Computed values

* O vacancy near the interface of amorphous HfO2 on monolayer WS2, d = 1.6 Å from interface 2 into a-HfO2, local coordination 3 × Hf: r²SCAN+rVV10 (remark: one site in one model; shallow levels aren't counted; the defect moves or rebonds away from this site; a lower structure may be missing) energetically favoured defect charge q throughout the energy gap of single-layer WS2 2 e